Ba3U2SnS9 (space group P-3m1) was studied in r2SCAN+rVV10, where its hull distance equals 91 meV per atom, its atomisation energy per atom equals 5.12 eV per atom, its ρ equals 5.20 g/cm3 and its formation energy per atom including spin-orbit coupling equals -1.801 eV per atom.
Within r²SCAN, Ca2PtSi2 (space group P4/mbm) is found to have an EFG tensor eigenvalue Vzz for Ca of -1.93 ×10²¹ V/m², an asymmetry parameter of the electric field gradient at Ca of 0.39, a Ca quadrupolar coupling constant CQ (absolute value) of 1.91 MHz, a highest zero-field quadrupole resonance frequency of the Ca nuclei of 0.403 MHz, an EFG tensor eigenvalue Vzz for Si of -3.44 ×10²¹ V/m² and an asymmetry parameter of the electric field gradient at Si of 0.45.